crystal  space group  system  method  remark  result  experimental value
Ba₄InO  -  (001) slab, about 9 Å thick (on the ordered crystal's own axes), with Pb for the outermost Ba  LDA  -  work function 2.61 eV  -
L21 CeCu₂In(110) surface  -  7.0 Å film  PBEsol  -  calculated energy gap 0.00 eV  bulk CeCu2In (cubic Heusler type, Fm-3m): band gap = 0 eV (a metal, no gap)
kesterite-type Cu₂ZnSnS₄  -  Na_Cu defect (site 2 of 2), 1 in 8  GW (G0W0 from r²SCAN)  -  calculated largest gap near EF 0.702 eV; calculated E_LUMO − E_HOMO 0.702 eV  -
orthorhombic HfNAt  #59  two-dimensional crystal, 2 layers  rVV10  -  conduction-band effective mass 0.28 mₑ  -
BaSrSnBiO6  F-43m  -  OFR2  -  volume per atom 15.1 Å³/atom  -
orthorhombic MnCo₂Ni₄Pt  #42  -  r2SCAN  -  calculated energy gap 0.00 eV  -
RbMnSe2  I-4m2  -  PBEsol+SOC  -  electronic DOS in a window of about ±0.2 eV centered on the Fermi energy 0.451 states/eV per atom; maximum site-projected spin moment 3.671 μ_B; maximum on-site orbital magnetic moment (absolute value) 0.032 μ_B  -
tetragonal Hf₂MoRu(110) surface  #123  11.4 Å film  LDA  doubtful: it includes the strain energy of another functional's geometry  E_surf 2.66 J/m2  -
hexagonal LuAl₃C₃  #194  -  HSE12  -  calculated largest gap near EF 0.950 eV; calculated E_LUMO − E_HOMO 0.950 eV  -
orthorhombic K₂LiAs  #63  -  r2SCAN  -  a 10.06 angstrom; b lattice parameter 8.091 angstrom; unit cell dimension c 5.966 angstrom  -
rhombohedral Ti₅C₃P₂  #166  Si_C defect (site 1 of 2), 1 in 12  LDA  doubtful: it includes the strain energy of another functional's geometry  ΔE_sub 2.68 eV  -
TiAgAl2  I-4m2  (100) surface, 5.8 Å film  r²SCAN+SOC  -  E_surf 1.70 J/m2  -
cubic NbCoPb  #216  -  HSE06  -  calculated energy gap 1.34 eV  -
tetragonal CaMnRuGe₂  #119  Zr_Ca defect, 1 in 5  PBEsol  -  electronic DOS in a window of about ±0.4 eV centered on the Fermi energy 0.509 states/eV per atom; spin polarization ratio near the Fermi energy -5.20 %; M_tot per cell 13.07 μ_B; maximum site-projected spin moment 2.780 μ_B  -
orthorhombic NiCu₃Ag₃Zn  #38  -  r2SCAN  -  Ag–neighbour distance averaged over the 12 closest atoms 2.716 angstrom  -
Mg2Pd4Sn3  -  (001) film, about 9 Å thick ({0001} on the underlying hexagonal axes), with Si for the outermost Sn  r2SCAN  -  electronic DOS in a window of about ±0.2 eV centered on the Fermi energy 0.390 states/eV per atom  -